r2SCAN+rVV10 predicts that the (110) surface plane of V<sub>2</sub>Cr<sub>2</sub>GaSe<sub>8</sub> (space group Imm2) (15.1 Å film) has a net spin moment of 0.7 μB per atom.

vdW-DF2 predicts that La8AgGa2 (space group C2/m) has a calculated band gap of 0.0 eV.